## Si vacancy near the interface of coherently strained Ge on Si(001), 7.5 Å into the Si from interface 1, at a site bonded to 4 Si, Fermi level at the VBM of Ge, against Si
DFT-HSE06 results
remark: one site in one model; not checked against measurements
formation energy (charge 0): 4.15 eV
formation energy (charge -1): 3.94 eV
formation energy (charge -2): 3.83 eV

## As on Ga's site in free-standing monolayer GaS
DFT-HSE06 results
remark: such sites, shapes and spins missed their lab check
net spin moment (charge +2): 0.0 μB
distance from the As atom to its nearest neighbour, S (charge +2): 2.25 Å
Bader charge of the As atom (charge +2): 0.76 e
net spin moment (charge +1): 1 μB
distance from the As atom to its nearest neighbour, S (charge +1): 2.26 Å
Bader charge of the As atom (charge +1): 0.52 e

## hexagonal La2O3 (space group P-3m1), Hf on La's site next to Y on La's site, charge 0, spin 1/2, about C1 symmetry, nucleus: La with 7 O at 2.34 to 2.75 Å, 3.85 Å from the atom with the most spin
DFT-HSE06 results
remark: the isotropic part lacks core polarization
isotropic ¹³⁹La hyperfine coupling a: 20.7 MHz
axial ¹³⁹La hyperfine coupling b (A∥ = a + 2b): -0.42 MHz

## Si(100)-(2×1), with one H on each dimer atom, band of the C-H stretch of CH bonded to two C and Ru (4 modes per cell) at the reacting site after the step Si-H* + Ru(EtCp)(dmpd) → Si-Ru(EtCp)* + Hdmpd (dmpd = 2,4-dimethylpentadienyl), 1.2 nm² cell
rev-vdW-DF2 results
remark: not checked against measurements; the product may have lower forms
infrared intensity (per cell, field normal to the surface): 1.3 km/mol

## interstitial H at the coincidence interface of Si-terminated NiSi2(111) with N-terminated TiN(111), one solute atom per 0.88 nm², matched at 7:12 surface cells, rotated by 10.9°, TiN strained by -2.8% and -2.8%
DFT-PBEsol results
remark: not checked against measurements; an idealized interface, with no sites tried inside the TiN
segregation energy from an interstitial site in bulk NiSi2 (negative if bound) (most stable site): -1.64 eV

## pyridine adsorbed on β-Si3N4(10-10) with 4.5 NH2 and 4.5 NH per nm², coverage 0.76 per nm², intact
r2SCAN+rVV10 results
remark: not checked against measurements
adsorption energy (negative if bound): -0.59 eV

## elemental tantalum (space group Im3̄m), free-standing 1.97 nm diameter [111] nanowire, 48 atoms per repeat
RPBE on rescaled r2SCAN geometries results
remark: this method missed its lab check on elements' work functions
work function: 4.31 eV

## polar Pca2₁ phase of Hf₀.₅Zr₀.₅O₂ with 6.25 cat.% Sr and compensating vacancies on 3.12% of O sites, clamped to the polar phase's (111) plane at +2% biaxial strain, in its own lowest orientation, one quasi-random Hf15Zr15Sr2O62 cell
DFT-PBEsol results
remark: not checked against measurements; the best-oriented polar phase is strongly distorted
shortest edge of the pseudocubic cell: 5.103 Å
middle edge of the pseudocubic cell: 5.133 Å
longest edge of the pseudocubic cell: 5.254 Å

## CH₃N(CH₃)CH₂CH₂NCH₂(ads) on Ni₂Al₃(101̄1) with Al termination
rev-vdW-DF2 results
remark: this method missed its lab check on binding energies
harmonic free energy of adsorption at 10 Pa (200 °C): -1.55 eV
harmonic free energy of adsorption at 10 Pa (300 °C): -1.22 eV
harmonic free energy of adsorption at 10 Pa (400 °C): -0.90 eV

## 4-layer stack of WSi2N4 in AbBcBbA CaAbAaC AbBcBbA BcCaCcB stacking, sites lettered from the bottom, anions in capitals
DFT (LDA) results
remark: not checked against measurements
mean electrostatic potential at layer 2's atoms minus layer 1's (from the bottom): -132.5 mV
mean electrostatic potential at layer 3's atoms minus layer 2's (from the bottom): 137.1 mV
mean electrostatic potential at layer 4's atoms minus layer 3's (from the bottom): 135.9 mV

## the reaction cyclo[CCHCH(O)CHCH]* → cyclo[CCCHCH(O)CH]* + H* on Rh(100)
RPBE//rev-vdW-DF2 results
remark: not checked against measurements
reaction energy (each species adsorbed separately): 0.18 eV

## CH₃CH₂CH₂* → CH₃CHCH₂* + H* on Al/Ru-terminated RuAl(110)
optB88-vdW//rev-vdW-DF2 results
remark: not checked against measurements
reaction energy (each species adsorbed separately): -0.47 eV

## reaction Ni(CH2CHCH2)(Cp)* → Ni(CH2CHCH)(Cp)* + H* on Ni-terminated δ-Ni2Si(100) (axes b < a < c) precovered with 7.6 H per nm², 1.05 nm² cell
optB88-vdW//rev-vdW-DF2 results
remark: the same calculation in rev-vdW-DF2 missed its lab check on clean surfaces' barriers; the barrier may be too high, as the path starts above the reactants' lowest state; the layer rearranges into a higher form than its reference, and a lower one may exist
energy of the transition state relative to the gas-phase reactant: -0.71 eV

## reaction Al(C₂H₅)₃* → Al(C₂H₅)₂* + C₂H₅* on Al-terminated Al₃Ta(110) precovered with 7.2 CH₃ per nm², 1.4 nm² cell
optB88-vdW//rev-vdW-DF2 results
remark: the same calculation in rev-vdW-DF2 missed its lab check on clean surfaces' barriers; the layer has a lower arrangement that the search missed; only an estimate, as no saddle converged
energy of the transition state relative to the gas-phase reactant: 0.97 eV

## InAlP₂ in the P-4m2 structure with 6.25% substitution of Al by Sn (6.8×10²⁰ cm⁻³), ordered alloy, periodic array of neutral dopants, at the undoped r2SCAN lattice, no spin-orbit coupling
LAK on r2SCAN geometries results
remark: not checked against measurements; other states lie between the host-like edges
computed change in the band gap on doping (between the host-like band edges): -0.010 eV

## gas-phase dissociation RuH(hfac)(CO)2⁻ → Ru(hfac)(CO)2⁻ + H, hfac: hexafluoroacetylacetonato
ωB97M-V//ωB97X-D3(BJ) results
remark: not checked against measurements
dissociation energy at 0 K: 2.21 eV

## fourth transition state in the aqueous cleavage of the Si-Si bond of SiHF2-SiH3 (a cluster model of silicon) by HF2⁻ with NH4⁺, 3 further explicit waters, etchant at 1 mol/L, its parts already together, associative path; at this point: 2 H transfers
B3LYP-D4/C-PCM results
Si-Si distance (bond to the leaving group): 5.332 Å
magnitude of the imaginary frequency: 716 cm-1

## Al- and W-codoped o-Hf₀.₅Zr₀.₅O₂ (Pca2₁), Al at 12.5% and W at 6.25% of the cation sublattice, stress-free, one quasi-random Hf13Zr13Al4W2O64 cell, uniform polarization reversal with the polar and spacer layers swapping roles
DFT (LDA) results
remark: not checked against measurements
energy of the reversed state relative to the start, with the dopants left in place: -17.8 meV per formula unit
spontaneous polarization (half the charge switched along c): 44.6 μC/cm²

## acetic acid adsorbed on α-cristobalite SiO2(101) with 4.9 Cl per nm², coverage 0.61 per nm², intact
r2SCAN+rVV10 results
remark: not checked against measurements
adsorption energy (negative if bound): -0.46 eV

## SnO₂(110) (rutile, P4_2/mnm, clean surface), etch step *OH + *OH → *O + H2O(g) (H2O forming from OH and a neighbouring OH; once the site has reacted with 2 HBr), 1.29 nm² cell
r2SCAN+rVV10 results
remark: not checked against measurements; sensitive to the slab's thickness; the initial surface may have a lower form
activation barrier: 2.36 eV
reverse barrier (from the adsorbed products): 0.69 eV

## amorphous oxide of In and Ga in the atomic ratio 1:2, O atom (bonded to 1 In and 3 Ga; 3.48 Å from the defect) at interstitial H (charge +1; as a hydroxyl; nearest metals Ga at 2.3 Å, Ga at 2.5 Å, Ga at 2.6 Å, In at 2.8 Å and In at 2.9 Å)
LAK on r2SCAN geometries results
remark: such values missed their lab check; a learned potential made the glass
quadrupole coupling C_Q of ¹⁷O: -1.98 MHz

## Ca-doped, O-deficient Pca2_1 HfO₂ with Ca on 3.12% of cation sites and O vacancies on 1.56% (charge-compensating) plus 3.12% (uncompensated) of the O sites, stress-free, one quasi-random Hf31CaO61 cell
DFT-HSE06 results
remark: not checked against measurements
mean static permittivity (at fixed strain): 21.0
mean optical permittivity: 4.65
static permittivity along the long axis a (at fixed strain): 18.6
static permittivity along b (at fixed strain): 22.1
static permittivity along the polar axis c (at fixed strain): 22.3

## amorphous oxide of In and Ga in the atomic ratio 2:1, O atom (bonded to 2 In and 1 Ga; 2.55 Å from the defect) at an O vacancy holding two H (charge 0; as two H on metals; the missing O was bonded to 1 In and 2 Ga; nearest metals Ga at 1.9 Å, Ga at 2.0 Å, In at 2.5 Å, In at 3.1 Å and In at 3.3 Å)
HSE06 on r2SCAN geometries results
remark: such values missed their lab check; a learned potential made the glass
quadrupole coupling C_Q of ¹⁷O: 4.95 MHz

## additional nickel atom in the amorphous InGaZnO₄ matrix, mean over cells' lowest sites
r2SCAN+rVV10 on r2SCAN geometries results
remark: not checked against measurements; a learned potential made the glass
transition level above valence band (+3/+2): 0.33 eV